First-principles data

cubic LaH3 by DFT-HSE06 → computed band gap 0.26 eV; vs experiment: optical gap = 1.87 eV
InAlP2 [P-4m2], -2.4% uniaxial strain along [100] by GW (G₀W₀@LDA) → computed band gap 2.08 eV; vs experiment: Al0.5In0.5P (alloy, F-43m): smallest direct gap = 2.61 eV (film, 6e+17 carriers per cm³, p-type cladding layer in laser structure, photoreflectance)